Simulation summary

Ca2ZnGe3 (Fddd), (011) surface
functional: r2SCAN
surface energy: 0.59 J/m²